At the r2SCAN+rVV10 level, the reaction Ta-O + HBr → Ta-Br + H-O of one molecule with one Ta-O bond in non-crystalline Ta$_2$O$_5$ (encounter complex before reaction at one 2.01 Å bond selected for a low-lying TS, attacked Ta centre with 5 O ligands, departing O linked to 3 Ta at 100° and 141° to that bond) (remark: a learned potential made the glass) shows a Bader charge of the attacked Ta of 2.91 e, a Bader charge of the leaving O of -1.27 e, a Bader charge of the molecule's Br of -0.15 e and a Bader charge of the transferred H of 0.22 e.